Simulation summary

Within DFT (PBE), Ni2ZnSn6 (P4/mbm) is found to have a largest spin moment on one atom of 0.000 μB.
Within DFT (PBE), VFe6Ge6 (P6/mmm) is found to have a largest spin moment on one atom of 1.950 μB.
HgCr2S4 (Fd-3m) (-3% uniaxial strain along [110]) was studied in hybrid DFT (HSE06), where its largest spin moment on one atom equals 3.044 μB. Experimentally, unstrained HgCr2S4 (Fd-3m) has an ordered moment of 2.71 μB (for Cr, 4.2 K).
Cs2Ni4O7 (P-31m) was studied in PBE+U, where its largest spin moment on one atom equals 1.990 μB.
GdLaAg4Sn4 (P4mm) (+2% (110) biaxial strain) was studied in DFT (PBEsol), where its largest spin moment on one atom equals 6.743 μB, its energy relative to the unstrained cell equals 6.797 meV/atom and its mean in-plane stress, positive in tension equals 2.415 GPa.
Within PBE+U, K3Co2Nb3O12 (P-62m) is found to have a largest spin moment on one atom of 2.850 μB.
ScLaBiFeO6 (R3) (+1.5% uniaxial strain along [0001], other dimensions held) was studied in DFT (r2SCAN) (remark: not the ground state), where its largest spin moment on one atom equals 3.850 μB, its energy relative to the unstrained cell equals 1.245 meV/atom and its uniaxial stress, positive in tension equals 2.049 GPa.
Within PBE+U, Ba5CoPb3O12 (Cm) is found to have a largest spin moment on one atom of 2.530 μB.